First-principles data

We ran DFT-r2SCAN on a Zn atom (neighbours O at 1.95, 2.00 and 2.05 Å; H at 1.75 Å; nearest metal Ga at 2.94 Å; 1.75 Å from the defect) at an O vacancy holding one H (charge +1; as H on metal; the missing O was bonded to 3 In and 1 Zn; nearest metals Zn at 2.0 Å, In at 2.0 Å, In at 2.7 Å, In at 3.1 Å and Ga at 3.3 Å) in a-InGaZnO4 cooled at a rate of 3 × 10¹² K/s (remark: not checked against measurements; a learned potential made the glass; without the cell's charged background, about 0.2 eV higher per unit of positive charge; with the core hole its sign may differ) and found that its ΔEB(Zn 1s, initial state) with respect to the pristine-film Zn average is 0.57 eV and its Zn 1s binding energy shift without final-state effects, relative to the same atom in the absence of the defect is 0.68 eV.